{"formula": "sodium bismuthate(V)", "sg": "R-3c", "xc": "GGA-PBEsol", "average electron effective mass [mₑ]": 0.68}